First-principles data

[Boltzmann equation in r²SCAN] GdInO₃ (P6₃cm, hexagonal), temperature: 400 (remark: without scattering by spins): BTE-calculated mean phonon thermal conductivity κph at 400 K using the r²SCAN functional = 8.88 W/(m K), smallest eigenvalue of the κL tensor at 400 K (r2SCAN-BTE) = 8.49 W/(m K), lattice thermal conductivity anisotropy ratio κ_max/κ_min at 400 K (BTE, r2SCAN) = 1.14